Computed values

α-quartz SiO2 [P3221], vacancy of Si, net spin 1 μB at charge -3 and 0 μB at charge -4, in a metastable form at charge -4 by HSE (remark: an unsure charge correction; one vibration describes it poorly; such barriers missed their lab check, and real ones can be far lower) => classical electron-capture energy barrier from the crossing of the configuration-coordinate curves, initial charge -3 0.01 eV, Marcus barrier for conduction-band electron capture by the -3 charge state 0.07 eV
amorphous InGaZnO₄ film surface with an areal OH density of 6.9/nm², reaction Ru(tmm)(CO)3 → Ru(tmm)(CO)2* + CO (Ru(tmm)(CO)3 = tricarbonyl(trimethylenemethane)ruthenium) at a full inhibitor layer of butanethiol (bound by BuSH + OH* → C4H9S* + H2O; 5.2 per nm²), less one molecule per cell,, supercell area of 1.16 nm² by HSE06-D3(BJ)//r2SCAN+rVV10 (remark: not checked against measurements; one patch of a glass that a learned potential made; the slab has a lower form) => ΔE_rxn (separated reactants → adsorbed products) 2.43 eV, ΔE_rxn (separated reactants → separated products) 2.45 eV